First-principles data

* θ-CuAl$_{2}$, (101)-oriented surface, 3.7 Å thick film: optB88-vdW γ$_{surf}$ 1.1 J/m²
* TiTaC [P3m1], (11-20) surface, 10.7 Å film: optB88-vdW (remark: doubtful: it includes the strain energy of another functional's geometry) γ$_{surf}$ 3.2 J/m²
* FeCu3 [P4/mmm], (110) surface, 3.6 Å film: SevenNet-l3i5 (machine-learned potential) γ$_{surf}$ 1.6 J/m²
* HfTi$_{2}$ intermetallic [No. 12], (100)-oriented surface, 9.7 Å thick film: BLYP (remark: doubtful: it includes the strain energy of another functional's geometry) γ$_{surf}$ 1.3 J/m²